Calculated properties

isotropic Eliashberg theory in PBEsol predicts that La7Rh5 [Cm] has a superconducting temperature by isotropic Eliashberg theory of 1.5 K.
Eliashberg theory (on r²SCAN's linear response, with PBEsol's spin-orbit correction) gives La5SbTe4 [I4/m] (spin-orbit: if heavy) a superconducting temperature by isotropic Eliashberg theory of 0.0 K, a superconducting temperature by anisotropic Eliashberg theory in r2SCAN, with any correction for spin-orbit coupling of 0.0 K, an electron-phonon coupling λ of 0.35, a logarithmic mean energy of the phonons that couple in r2SCAN, with any correction for spin-orbit coupling of 10.1 meV, a Sommerfeld coefficient γ in r2SCAN, with any correction for spin-orbit coupling of 19.80 mJ/(mol K²) and a product of λ and the phonons' mean square energy in r2SCAN, with any correction for spin-orbit coupling of 45 meV².
Eliashberg theory (on r²SCAN's linear response, with PBEsol's spin-orbit correction) gives ScHf [Pmma] (spin-orbit: if heavy) a superconducting temperature by isotropic Eliashberg theory of 1.0 K, a superconducting temperature by anisotropic Eliashberg theory in r2SCAN, with any correction for spin-orbit coupling of 1.1 K, an electron-phonon coupling λ of 0.49, a logarithmic mean energy of the phonons that couple in r2SCAN, with any correction for spin-orbit coupling of 14.1 meV, a Sommerfeld coefficient γ in r2SCAN, with any correction for spin-orbit coupling of 8.21 mJ/(mol K²) and a London penetration depth without defects in r2SCAN, with any correction for spin-orbit coupling of 86 nm.
isotropic Eliashberg theory in r²SCAN predicts that Ti2TcAl [Fm-3m] has a superconducting temperature by isotropic Eliashberg theory of 0.0 K.
isotropic Eliashberg theory in r²SCAN gives Ti3N2 [R-3c] a superconducting temperature by isotropic Eliashberg theory of 0.3 K.
isotropic Eliashberg theory in r²SCAN gives Y3RuAl3Si2 [P-62m] a superconducting temperature by isotropic Eliashberg theory of 0.0 K.
isotropic Eliashberg theory in r²SCAN predicts that La4P3Br [R-3m] has a superconducting temperature by isotropic Eliashberg theory of 0.6 K.
isotropic Eliashberg theory in r²SCAN predicts that Zr4N3 [C2/m] has a superconducting temperature by isotropic Eliashberg theory of 1.1 K.
isotropic Eliashberg theory in PBEsol gives V3GaC [Cmcm] a superconducting temperature by isotropic Eliashberg theory of 0.6 K.
isotropic Eliashberg theory in PBEsol gives V6RhCu [Pm-3] a superconducting temperature by isotropic Eliashberg theory of 1.5 K.
isotropic Eliashberg theory in r²SCAN predicts that SrPd2Ga2 [P4/nmm] has a superconducting temperature by isotropic Eliashberg theory of 1.3 K.
isotropic Eliashberg theory in PBEsol gives InTi3N2 [P63/mmc] a superconducting temperature by isotropic Eliashberg theory of 3.3 K.
In experiments on NbAl3 (tI8 (Al3Ti type), I4/mmm), the superconducting temperature is 0.64 K. isotropic Eliashberg theory in PBEsol gives D022 niobium trialuminide a superconducting temperature by isotropic Eliashberg theory of 0.0 K.
isotropic Eliashberg theory in r²SCAN predicts that LiSc4Al3 [Im-3m] (spin-orbit: if heavy) has a superconducting temperature by isotropic Eliashberg theory of 0.0 K.
isotropic Eliashberg theory in r²SCAN predicts that Y3Ge5 [Fdd2] has a superconducting temperature by isotropic Eliashberg theory of 4.9 K.
isotropic Eliashberg theory in r²SCAN gives Ni6SiAs [Cmcm] a superconducting temperature by isotropic Eliashberg theory of 0.0 K.
isotropic Eliashberg theory in r²SCAN gives ScTi2N3 [Immm] a superconducting temperature by isotropic Eliashberg theory of 4.3 K.
Eliashberg theory (on r²SCAN's linear response, with PBEsol's spin-orbit correction) predicts that Sc4GeTe3 [Pm-3m] (spin-orbit: if heavy) has a superconducting temperature by isotropic Eliashberg theory of 0.1 K, a superconducting temperature by anisotropic Eliashberg theory in r2SCAN, with any correction for spin-orbit coupling of 0.2 K, an electron-phonon coupling λ of 0.36, a logarithmic mean energy of the phonons that couple in r2SCAN, with any correction for spin-orbit coupling of 15.4 meV, a Sommerfeld coefficient γ in r2SCAN, with any correction for spin-orbit coupling of 10.78 mJ/(mol K²) and a London penetration depth without defects in r2SCAN, with any correction for spin-orbit coupling of 58 nm.
isotropic Eliashberg theory in r²SCAN gives AgSe2 [Pnnm] a superconducting temperature by isotropic Eliashberg theory of 1.1 K.
isotropic Eliashberg theory in r²SCAN gives Zr3TiN4 [R-3m] a superconducting temperature by isotropic Eliashberg theory of 13.1 K.
isotropic Eliashberg theory in r²SCAN gives Mo7Tc [Im-3m] a superconducting temperature by isotropic Eliashberg theory of 7.2 K.
isotropic Eliashberg theory in r²SCAN gives Cu7Ag [Fm-3m] a superconducting temperature by isotropic Eliashberg theory of 0.0 K.
isotropic Eliashberg theory in r²SCAN predicts that Ga3Se4 [Fd-3m] has a superconducting temperature by isotropic Eliashberg theory of 1.6 K.
isotropic Eliashberg theory in r²SCAN predicts that Ti2Tc3 [I4/mmm] has a superconducting temperature by isotropic Eliashberg theory of 0.0 K.
isotropic Eliashberg theory in r²SCAN predicts that ZrNb2C3 [P-3m1] (spin-orbit: if heavy) has a superconducting temperature by isotropic Eliashberg theory of 8.4 K.
isotropic Eliashberg theory in r²SCAN predicts that Ti5Sn3O [P63/mcm] has a superconducting temperature by isotropic Eliashberg theory of 0.3 K.
isotropic Eliashberg theory in r²SCAN predicts that Sc3PdAl3Si2 [P-62m] has a superconducting temperature by isotropic Eliashberg theory of 0.5 K.
isotropic Eliashberg theory in r²SCAN predicts that Ti5B6 [Cmmm] has a superconducting temperature by isotropic Eliashberg theory of 0.0 K.
isotropic Eliashberg theory in r²SCAN gives Pd6HgTe2 [I-4m2] a superconducting temperature by isotropic Eliashberg theory of 1.1 K.
isotropic Eliashberg theory in r²SCAN predicts that PdP3 (palladium triphosphide) [Im-3] has a superconducting temperature by isotropic Eliashberg theory of 6.3 K.
isotropic Eliashberg theory in r²SCAN gives ZrMo2Al4 [I4/mmm] a superconducting temperature by isotropic Eliashberg theory of 0.0 K.
isotropic Eliashberg theory in r²SCAN predicts that Sc4TiN5 [R-3m] (spin-orbit: if heavy) has a superconducting temperature by isotropic Eliashberg theory of 0.3 K.